Simulation summary

When antiperovskite Co4N is calculated with SevenNet-l3i5 (machine-learned potential), the lowest optical phonon at the zone centre (negative if imaginary) is 90.12 cm⁻¹. When BeS (P-3m1) is calculated with rVV10, the volume is 15.9 Å³ per atom. When L10 FePt (P4/mmm) is calculated with PBEsol+SOC, the calculated band gap is 0.00 eV. When Ta2AlC MAX phase (P63/mmc) is calculated with DFT (r2SCAN), the density of states within about 0.2 eV of the Fermi level is 0.310 states/eV per atom. When B19 IrW (-0.8% biaxial strain in the (001) plane) is calculated with DFT (PBEsol) (remark: without LO-TO splitting), the highest zone-center phonon frequency is 195 cm⁻¹. When As2S2Se (R-3m) is calculated with rVV10, the lowest optical phonon at the zone centre (negative if imaginary) is -79.79 cm⁻¹. We ran PBEsol+DMFT on Hf4Ta2Nb2Si3Ge (C2) and found that its calculated band gap is 0.00 eV. We ran PET-OMat-S (machine-learned potential) on BaIr (R-3m) and found that its lowest optical phonon at the zone centre (negative if imaginary) is 59.16 cm⁻¹. We ran optB88-vdW on Cu2ZnCl4 (I-42m) and found that its volume is 21.8 Å³ per atom. We ran DFT (PBEsol) on Ru2SiGe3 (P3m1) (on the lattice of Sn2SiGe3) (remark: doubtful: a control may not isolate what it is meant to, or may not be quite as described) and found that its resistivity times mean free path, ρλ (along c) is 657.9 10⁻¹⁶ Ω m². We ran PBEsol+DMFT on Sn2MnTiO8 (Immm) and found that its largest lasting moment of a d shell in the paramagnet is 3.008 μB and its largest instantaneous moment of a d shell is 3.200 μB. When K2NiF4-type SnBa2O4 is calculated with DFT (r2SCAN), the lowest optical phonon at the zone centre (negative if imaginary) is 90.73 cm⁻¹, the mean lattice thermal conductivity at 300 K is 6.207 W/(m K), the lattice thermal conductivity along the c axis at 300 K is 4.939 W/(m K) and the mean lattice thermal conductivity at 300 K with a single isotope of each element is 6.239 W/(m K).